DFT-r2SCAN run on calcium scandium oxide (CaSc2O4) (Pnma, No. 62), (100) facet finished: surface formation energy = 1.33 J m⁻²
DFT-r2SCAN run on GeMoO4 (P2/c, No. 13), (10-1) facet finished: surface formation energy = 0.67 J m⁻²
DFT-r2SCAN run on ZrTi3Cr2Mn3Fe3 (P3m1), (10-10) surface finished: surface formation energy = 2.26 J m⁻²
DFT-r2SCAN run on LiSi2N3 (P6_1, No. 169), (20-21) facet (remark: may be polar) finished: surface formation energy = 2.58 J m⁻²
DFT-r2SCAN run on Nd2TiVO6 (C2/c, No. 15), (101) facet (remark: perhaps lowered by a distortion) finished: surface formation energy = 1.28 J m⁻²
r²SCAN+U run on Cu2NiCl6 (C2/m, No. 12), (100) facet finished: surface formation energy = 0.07 J m⁻²
DFT-r2SCAN run on CuTi2Te4 (Fd-3m, No. 227), (110) facet finished: surface formation energy = 0.46 J m⁻²
DFT-r2SCAN run on Mn3Ni24Ge4Sb (Pm-3m, No. 221), (111) facet finished: surface formation energy = 1.77 J m⁻²